Simulation summary

| crystal | system | functional | remark | net s spin on the atom (in its PAW sphere) [electrons] | net p spin on the atom (in its PAW sphere) [electrons] | net d spin on the atom (in its PAW sphere) [electrons] |
|---|---|---|---|---|---|---|
| amorphous phase of InGaZnO4 (270 K/ps quench) | Zn atom (neighbours O at 1.80, 1.92 and 2.01 Å; nearest metal Ga at 3.08 Å; 2.19 Å from the defect) at an O vacancy holding one H (charge 0; as H on metal; the missing O was bonded to 2 In and 1 Ga; nearest metals In at 2.0 Å, Zn at 2.2 Å, Zn at 2.6 Å, Zn at 2.7 Å and Ga at 2.9 Å) | HSE06 on r²SCAN geometries | a learned potential made the glass; it may ionize in a larger cell | 0.000 | 0.004 | 0.006 |